Calculated properties

crystal; case; theory; remark; decimal log of the ratio of uptake rates on oxidized TiN and on SiO2 at 250 °C; decimal log of the ratio of uptake rates on oxidized TiN and on SiO2 at 400 °C; decimal log of the ratio of uptake rates on oxidized TiN and on SiO2 at 550 °C
TiN(111) with a full O layer on the sites of the next N layer and one third of the O terminated by H, versus amorphous SiO2 (4.1 OH/nm²); initial uptake of MoCl5 with no inhibitor, 10 Pa precursor partial pressure; transition-state theory on r2SCAN+rVV10 (no better than guessing on published processes); "this method missed its lab check on sticking probabilities; first steps on ideal surfaces, not a film's selectivity; one patch of a glass that a learned potential made; the slab has a lower form; this approach missed its lab check on selectivity; uptake on SiO2 may be too low"; 1.0; 1.8; 2.2